DFT results

With hybrid DFT (HSE06), we obtain for a pair made of a substitutional sulfur dopant and a substitutional gallium dopant in germanium (Ge) (at the measured lattice, charge 0, spin 1/2, about C3v symmetry, nucleus: S with 3 Ge at 2.48 to 2.49 Å and 1 Ga at 2.52 Å, part of the defect, 2.48 Å from the atom with the most spin) (remark: the cell is far too small for this state; sensitive to the k-mesh; the isotropic part lacks core polarization) a principal ³³S hyperfine value (smallest in size) of 257 MHz, a principal ³³S hyperfine value (middle in size) of 257 MHz and a principal ³³S hyperfine value (largest in size) of 272 MHz.